Computed values

PdPt2Bi2 (R-3m) was studied in DFT-r2SCAN, where its lattice parameter a equals 4.199 Å, its unit-cell edge length c equals 21.00 Å, its mass density equals 14.21 g cm⁻³, its mean distance to the closest neighbouring atom equals 2.758 Å, its shortest Bi–X distance (X in the first shell) equals 2.737 Å and its longest Bi bond length in the first coordination shell equals 2.888 Å.
Within DFT-HSE06, Pt9Al2Ga (P-3m1) is found to have a computed VBM–CBM gap of 0.00 eV.
Within DFT-HSE06, Ca3V2O8 (C2/m) is found to have a lattice parameter a of 9.981 Å, a unit-cell parameter b of 5.516 Å, a unit-cell edge length c of 6.766 Å, a mass density of 3.413 g cm⁻³, a mean distance to the closest neighbouring atom of 1.830 Å and a β (conventional cell) of 113.9 degrees. Experiment gives Ca3V2O8 (II, trigonal, R3c) a density of 3.177 g/cm³ (X-ray).
Within DFT-HSE06, LiFeSn2O6 (R3) (remark: not the ground state) is found to have a computed VBM–CBM gap of 3.68 eV.